DFT results

amorphous indium gallium zinc oxide with an atomic ratio of In:Ga:Zn = 4:1:1, 48 In atoms, defect-free, quenched sample 6 | r²SCAN (remark: not checked against measurements; a learned potential made the glass) | initial-state contribution to the indium 1s binding-energy shift, averaged over the 18 atoms bonded to 5 O and referenced to the average of all indium atoms 0.15 eV | initial-state contribution to the indium 1s binding-energy shift, averaged over the 27 atoms bonded to 6 O and referenced to the average of all indium atoms -0.12 eV
β-Ga2O3, nearest-neighbor In_{Ga}–Mg_{Ga} pair, charge +1, spin 1, on the Ga site with 6 O at a mean 2.00 Å and the Ga site with 6 O at a mean 2.00 Å, about C1 symmetry, nucleus: In with 6 O at 2.07 to 2.20 Å, part of the defect, 3.66 Å from the atom with the most spin | PBEsol on HSE06 geometries | quadrupolar coupling constant C_Q of ¹¹⁵In 113 MHz | site spin magnetisation (Voronoi-cell integration) 0.001 electrons